Na4LiI5 in No. 71, (100) facet, 8.9 Å slab; WC; electron affinity 2.03 eV
SnGeO3 in No. 14, atomically thin sheet, N = 2 layers; LDA; electron affinity 3.97 eV